| formula | space group | method | result |
|---|---|---|---|
| Mg3HgSb8 | C222 | r²SCAN+rVV10 | mean atomic volume 31.0 Å³ per atom |
| MgBe₃Se₄ | P4̄3m, no. 215 | r2SCAN | magnetization M 0.00 μ_B/atom |
| LiInGaAsS₂ | Imm2, no. 44 | HSE06 | valence-band Nv*K* at the HSE06 level 7.4; mh* in the lightest direction (HSE06) 0.19 m_0; mh* in the heaviest direction (HSE06) 28.57 m_0; HSE06 minimum direct VB1–VB2 splitting near the VBM 0.31 eV; assured Nv*K* for holes (HSE06) 4.3; assured m*_DOS,h (HSE06) 1.29 m_0 |
| CaLu₃CO₃ | I4₁32, no. 214 | r2SCAN | reflectance difference between polarizations at 555 nm 0 points |